wurtzite BeO [P6$_{3}$mc], vacancy–vacancy complex (VO–VBe), charge state -2 by DFT-r2SCAN (remark: such values missed their lab check, which had only other elements) → initial-state chemical shift of the Be 1s binding energy with respect to the defect-free host, averaged over 3 atoms located 1.9 Å from the center of the defect -1.16 eV, initial-state chemical shift of the Be 1s binding energy with respect to the defect-free host, averaged over 6 atoms located 2.8 Å from the center of the defect -1.58 eV, initial-state chemical shift of the Be 1s binding energy with respect to the defect-free host, averaged over 3 atoms located 3.3 Å from the center of the defect -1.55 eV, Be 1s E$_{B}$(defective) − E$_{B}$(pristine) in the initial-state picture for an atom 3.5 Å from the defect centre -0.96 eV